Crystal  Space group  System  Functional  Result
Au₂SnSe₃ (gold tin selenide)  Cc, monoclinic  -  r2SCAN+rVV10  heat of formation -0.15 eV atom⁻¹
Mg₃Rh₄As (magnesium rhodium arsenide)  I4/mmm, tetragonal  (100) surface  DFT (r2SCAN)  surface formation energy 1.56 J/m2